Computed values

We ran HSE on P on Si's site next to interstitial F in 4H-SiC [P63mc] (in its lowest form at each charge) (remark: not checked against measurements) and found that its lowest principal value of the force dipole tensor at defect charge q = 0 (positive when it dilates the crystal) is 7.3 eV, its P_2 (q = 0), elastic dipole tensor eigenvalue with P_1 ≤ P_2 ≤ P_3 (positive for expansion) is 8.9 eV and its largest principal value of the elastic dipole tensor in charge state 0 (positive for lattice expansion) is 9.8 eV. When a Ga–vacancy defect pair (GaAl–VN) in AlN (charge-state-specific ground-state geometry) is calculated with r²SCAN (remark: not checked against measurements), the lowest principal value of the force dipole tensor at defect charge q = -1, Fermi level at the top of the valence band (positive when it dilates the crystal) is -1.7 eV, the elastic dipole P_mid (intermediate eigenvalue, positive for outward expansion of the crystal), charge -1, E_F = VBM is 0.2 eV and the largest principal elastic dipole component, q = -1, Fermi level referenced to and set at the VBM (positive sign for lattice dilation) is 9.9 eV. When a Hf–Zn defect pair (HfIn–ZnGa) in InGaZnO4 [No. 10] (no cation disorder, lowest-energy defect geometry at each charge) is calculated with HSE (remark: the supercell may bias an open shell's anisotropy; not checked against measurements), the lowest principal value of the force dipole tensor at defect charge q = +1, Fermi level at the top of the valence band (positive when it dilates the crystal) is 1.1 eV, the elastic dipole P_mid (intermediate eigenvalue, positive for outward expansion of the crystal), charge +1, E_F = VBM is 2.7 eV and the largest principal elastic dipole component, q = +1, Fermi level referenced to and set at the VBM (positive sign for lattice dilation) is 7.5 eV. When a vacancy of Si next to a vacancy of Si in diamond cubic Si [Fd-3m] (in its lowest form at each charge) is calculated with DD-r2SCAN, the lowest principal value of the force dipole tensor at defect charge q = +1, Fermi level at the top of the valence band (positive when it dilates the crystal) is -33.8 eV, the elastic dipole P_mid (intermediate eigenvalue, positive for outward expansion of the crystal), charge +1, E_F = VBM is -8.4 eV and the largest principal elastic dipole component, q = +1, Fermi level referenced to and set at the VBM (positive sign for lattice dilation) is -0.2 eV.